Simulation summary

one H sitting in an O vacancy of amorphous In-Ti oxide having In:Ti = 5:1, avg. over sites; r²SCAN + transition-state theory (remark: a learned potential made the glass; not checked against measurements; in r2SCAN it would probably ionise first at some sites); log10 of the lowest-barrier hop's rate per second (charge +1, from H on metal to a hydroxyl, at 100 °C): -0.5; log10 of the lowest-barrier hop's rate per second (charge +1, from H on metal to a hydroxyl, at 250 °C): 3.4; log10 of the lowest-barrier hop's rate per second (charge +1, from H on metal to a hydroxyl, at 400 °C): 5.6
V_O in amorphous In-Ga-Sn-O (In:Ga:Sn = 1:1:1 at. ratio), avg. over sites; HSE06 (relaxed in HSE06) + transition-state theory with r²SCAN prefactors (remark: a learned potential made the glass; not checked against measurements); log10 of the lowest-barrier hop's rate per second (charge +2, the vacancy moves, at 100 °C): 2.6; log10 of the lowest-barrier hop's rate per second (charge +2, the vacancy moves, at 250 °C): 5.6; log10 of the lowest-barrier hop's rate per second (charge +2, the vacancy moves, at 400 °C): 7.2
missing oxygen atom in the amorphous InGaZnO4 network, avg. over sites; HISS + transition-state theory with r²SCAN prefactors (remark: a learned potential made the glass; not checked against measurements); log10 of the lowest-barrier hop's rate per second (charge +2, the vacancy moves, at 100 °C): 3.2
H_i defect in amorphous In-Ge oxide, cation ratio In:Ge = 5:1, avg. over sites; HSE06 + transition-state theory with r²SCAN prefactors (remark: a learned potential made the glass; not checked against measurements; only 5 of 18 sites gave a value; in r2SCAN it would probably ionise first at some sites); log10 of the lowest-barrier hop's rate per second (charge -1, from H on metal to a hydroxyl, at 100 °C): 4.9; log10 of the lowest-barrier hop's rate per second (charge -1, from H on metal to a hydroxyl, at 250 °C): 7.1; log10 of the lowest-barrier hop's rate per second (charge -1, from H on metal to a hydroxyl, at 400 °C): 8.3